Calculated properties

compound, symmetry, theory, result
Sr3NbV2O9, P2, r2SCAN+U, nearest-neighbour V–O distance 1.79 angstrom; nearest-neighbour Nb–O distance 1.96 angstrom; nearest-neighbour Sr–O distance 2.69 angstrom
RhNiSrP2, I-4m2, DFT (r2SCAN), nearest-neighbour Ni–P distance 2.30 angstrom; nearest-neighbour Rh–P distance 2.30 angstrom; nearest-neighbour Sr–P distance 3.25 angstrom
Zn4Au3Ca2Ge, P-4m2, DFT (r2SCAN), nearest-neighbour Au–Zn distance 2.51 angstrom; nearest-neighbour Zn–Ge distance 2.59 angstrom; nearest-neighbour Ca–Zn distance 3.22 angstrom
Ba8Sb, I4/mmm, DFT (r2SCAN), nearest-neighbour Ba–Sb distance 3.75 angstrom; minimum Ba–Ba interatomic distance 4.04 angstrom
Fe2CsGeI8, P1, r2SCAN+U+rVV10, nearest-neighbour Fe–I distance 2.54 angstrom; nearest-neighbour Ge–I distance 2.84 angstrom; nearest-neighbour Cs–I distance 3.79 angstrom
Rb3La2PaS6, C2/m, r2SCAN+rVV10, nearest-neighbour Pa–S distance 2.80 angstrom; nearest-neighbour La–S distance 2.92 angstrom; nearest-neighbour Rb–S distance 3.30 angstrom
PuNiLa2O8, P-1, r2SCAN+U, nearest-neighbour Ni–O distance 1.79 angstrom; nearest-neighbour Pu–O distance 1.86 angstrom; nearest-neighbour La–O distance 2.35 angstrom
Y2EuF8, Cm, DFT (r2SCAN), nearest-neighbour Y–F distance 2.23 angstrom; nearest-neighbour Eu–F distance 2.55 angstrom